| Formula | Space group | Case | Functional | Result |
|---|---|---|---|---|
| Ni2VSi | P21/m, #11 | at 5 GPa | WC | density of states within about 0.2 eV of the Fermi level 0.688 states/eV per atom |
| PdSrS2O | Cmcm, #63 | - | HSE06 | density of states within about 0.2 eV of the Fermi level 0.308 states/eV per atom |
| TiNbCo5Pt | Pmm2 | - | PBEsol | density of states within about 0.2 eV of the Fermi level 0.966 states/eV per atom |
| Mn2CaP2 | P-3m1, #164 | - | PBEsol+SOC | density of states within about 0.2 eV of the Fermi level 0.662 states/eV per atom; largest spin moment on one atom 1.733 μB; largest orbital moment on one atom, in size 0.009 μB |
| YCu4Al2 | I4/mmm | -3.6% biaxial strain in the (001) plane | HSE06 | density of states within about 0.2 eV of the Fermi level 0.282 states/eV per atom |
| La2MnC2 | I4/mmm, #139 | - | AM05 | density of states within about 0.2 eV of the Fermi level 0.714 states/eV per atom; spin polarisation near the Fermi level -26.64 %; largest spin moment on one atom 1.438 μB |
| Pd5Co | Cmmm, #65 | - | LDA (VWN) | density of states within about 0.2 eV of the Fermi level 1.522 states/eV per atom; spin polarisation near the Fermi level -53.52 %; largest spin moment on one atom 2.139 μB |
| Zr2RuGe2 | P4/mbm | +0.5% uniaxial strain along [110] | PBEsol | density of states within about 0.2 eV of the Fermi level 0.348 states/eV per atom; energy relative to the unstrained cell 0.365 meV/atom; uniaxial stress, positive in tension 1.310 GPa |